Simulation summary

compound & space group & method & result \\
\hline
NaMgNiIO6 & P312 & DFT (r2SCAN) & hole effective mass m_h* in the (001) plane 11 mₑ \\
hexagonal delafossite AgFeO2 & - & r2SCAN+U & hole effective mass m_h* in the (001) plane 4.2 mₑ; m*_h,∥c 3.8 mₑ \\
C10H12CuN8S2 & P2_1/c & r2SCAN+rVV10 & hole effective mass at 11° from the c axis 7.2 mₑ; effective mass of holes in the b direction 7.9 mₑ; hole effective mass at 11° from the a* axis 24 mₑ \\
Tl2MnZr2S6 & C2/m & r2SCAN+rVV10 & hole effective mass along [101] 0.59 mₑ; effective mass of holes in the b direction 3.4 mₑ; hole effective mass at 12° from [10−1] 4.4 mₑ \\